Computed values

Compound; Space group; Case; Method; Remark; Result
reaction Ni(PF3)* → Ni* + PF3* on Ni-terminated δ-Ni2Si(100) (axes b < a < c); -; -; rev-vdW-DF2; -; "Ni-P separation at the saddle point for the dissociating bond 3.19 angstrom; TS imaginary mode frequency with a frozen slab (absolute value) 48 cm-1; net adsorbate charge at the transition state from Bader analysis -0.18 e; ZPE correction to the forward barrier -0.03 eV"
α-cristobalite SiO2(101) with 4.9 single silanols per nm²; -; reaction O-H* + W(NtBu)2(NMe2)2 → O-W(NtBu)2(NMe2)* + HNMe2 (first ligand exchange), 1.63 nm² cell; r²SCAN+rVV10; -; "transition-state interatomic distance of the H–N bond made in the reaction 1.35 angstrom; transition-state interatomic distance of the W–O bond made in the reaction 3.53 angstrom; transition-state interatomic distance of the O–H bond broken in the reaction 1.14 angstrom; transition-state interatomic distance of the W–N bond broken in the reaction 2.05 angstrom; lower-bound estimate of the transition structure's imaginary frequency 127 cm-1"
Si(001)-2×1 surface with a single subsurface Ge atom beneath the reactive site, otherwise clean; -; "reaction SiH2Cl* → SiH2* + Cl* (decomposition of an adsorbed fragment; the group's Cl moves to a surface Si atom that is three or more bonds from its site, and its Si atom bonds to a surface Si atom that is two bonds from its site) at the two atoms of one dimer (Si-SiH2Cl and Si-Cl), 2.36 nm² supercell"; r²SCAN+rVV10; a state with two lone dangling bonds may have a lower, spin-polarized form; ZPE(final state) − ZPE(initial state) 0.00 eV
polar o-HfO2 with 3.12% of the cations replaced by Sr and 1.56% of the O sites left vacant as compensation; -; 0 GPa, Hf31SrO63 quasirandom supercell, single configuration; HSE06; not checked against measurements; mean electronic dielectric constant 4.37
Ne + Se system (two neutral atoms in free space); -; in the lowest electronic state located; scalar-relativistic r²SCAN; -; "highest occupied molecular orbital energy at a separation of 1.6 Å -5.60 eV; highest occupied molecular orbital energy at a separation of 1.8 Å -5.83 eV; highest occupied molecular orbital energy at a separation of 2 Å -5.62 eV; highest occupied molecular orbital energy at a separation of 2.2 Å -5.73 eV; highest occupied molecular orbital energy at a separation of 2.4 Å -5.82 eV; highest occupied molecular orbital energy at a separation of 2.6 Å -5.88 eV"
otherwise H-terminated Si(110); -; band of the bend of SiH bonded to Ge and two Si (2 modes per cell) at the reacting site after the step Cl* + H* → HCl(g) (at two bonded surface atoms (Ge-Cl and Ge-H)), 1.3 nm² surface cell; r²SCAN+rVV10; the product may have lower forms; "ω_harm (lowest mode of the band) 609 cm-1; upper end of the band's harmonic frequency range 642 cm-1"
α-Al2O3; -; C_O–N_O, charge +2, spin 1/2, about C1 symmetry, nucleus: Al with 5 O at 1.86 to 2.00 Å and 1 N at 1.96 Å, 2.86 Å from the atom with the most spin; HSE06; the isotropic part lacks core polarization; "²⁷Al principal hyperfine constant Aii (smallest in magnitude) 26.7 MHz; aluminum-27 A-tensor principal value ranked second by magnitude 27.0 MHz; aluminum-27 A-tensor principal value with the largest magnitude 33.9 MHz"
F adsorbed on clean Mo(100), coverage 20.2 nm⁻²; -; reaction F(g) → F(surface), 0.79 nm² supercell; rev-vdW-DF2//r²SCAN+rVV10; "r2SCAN+rVV10 missed its lab check; a rebuilt layer, which a real surface needn't reach; r2SCAN+rVV10's magnetism here may be an artefact"; mean reaction energy between zero coverage and this coverage -4.86 eV
LiAg2Al; No. 225; -; RPBE; not checked against measurements; "areal ballistic conductance for transport normal to the (001) plane 0.829 ×10¹⁵ S/m²; areal ballistic conductance for transport normal to the (110) plane 0.810 ×10¹⁵ S/m²; areal ballistic conductance for transport normal to the (111) plane 0.836 ×10¹⁵ S/m²; direction-averaged specific Sharvin conductance 0.824 ×10¹⁵ S/m²"
aqueous-phase reaction [Pd(H2O)4]²⁺ + C2H8N2 → [Pd(C2H8N2)(H2O)2]²⁺ + 2 H2O; -; ligand, in any protonation state: ethylenediamine; PBE0-D3(BJ)/SMD//B3LYP-D4 with no outer waters; "the same calculation in ωB97M-V/SMD missed its lab check; the method's mean absolute error on like measurements is 8.8 log units"; log10 of the association constant at 25 °C 34.1
B-doped Si3Ge (P-4m2, 1.56% of Ge sites substituted, 1.9×10²⁰ cm⁻³); -; ordered alloy, periodically repeated neutral dopants, lattice constants fixed at the undoped r2SCAN values, no SOC; TASK on r²SCAN geometries; the same calculation in HSE06 missed its lab check; "hole optical mass 0.289 m0; unscreened Drude plasma energy 0.949 eV"
amorphous indium-zinc oxide (1:5 In:Zn); -; "Zn atom (bonded to 5 O; to 4 O without the defect; 3.92 Å from the defect) at interstitial H (charge -1; as H on metal; nearest metals Zn at 1.6 Å, Zn at 1.9 Å, Zn at 2.4 Å, Zn at 2.4 Å and Zn at 2.9 Å)"; LAK on r²SCAN geometries; "such values missed their lab check; a learned potential made the glass; usually not the lowest form at this charge"; zinc-67 quadrupolar coupling C_Q -18.7 MHz
outward migration of nitrogen at the Ni/Si-terminated (111) surface of NiSi; -; axes b < a < c, the most weakly bound atom of an adsorbed layer of 10.4 N atoms/nm² (8 per cell), with the others left on the surface, from its most stable site 2.15 to 4.3 Å deep to that up to 2.15 Å deep; rev-vdW-DF2 + harmonic transition-state theory; "not checked against measurements; a whole plane shifted sideways, so it may depend on the slab's size"; "base-10 logarithm of the rate constant in s⁻¹ at 200 °C 4.2; base-10 logarithm of the rate constant in s⁻¹ at 300 °C 5.7; base-10 logarithm of the rate constant in s⁻¹ at 400 °C 6.8"
amorphous InGaZnO4 with 6.9 OH per nm²; -; reaction OH* + BuSH → SBu* + H2O (BuSH = butanethiol), 1.16 nm² cell, gas at 10 Pa; transition-state theory on ωB97M-V//r²SCAN+rVV10; "r2SCAN+rVV10 missed its lab check on sticking probabilities; one patch of a glass that a learned potential made; the slab has a lower form"; "log10(net TOF / s⁻¹) at 150 °C, without competing reactions 4.3; log10(net TOF / s⁻¹) at 250 °C, without competing reactions 3.6; log10(net TOF / s⁻¹) at 350 °C, without competing reactions 2.9; log10(net TOF / s⁻¹) at 450 °C, without competing reactions 2.3"
O at the asymmetric 61.9° grain boundary (1 -5 5)/(-7 -1 1) (Σ17) in fluorite CoSi2; -; lowest arrangement found, 3.96 solute atoms per nm²; r²SCAN; "the solute changed the boundary's structure; a lower structure may exist; without spin, though a magnetic state lies lower"; "closest O-Si approach 1.66 angstrom; avg. Bader charge (O solutes) -1.70 e; ⟨V_Voronoi⟩ of solute O 12.6 Å3"
P21/c-Hf0.5Zr0.5O2; -; epitaxial constraint: polar phase (101), biaxial strain -3%, orientation of lowest energy for this phase, 1 SQS, Hf16Zr16O64; r²SCAN+rVV10; the monoclinic phase is strongly distorted; "density ρ 8.011 g/cc; effective polar phonon wavenumber 297 cm-1"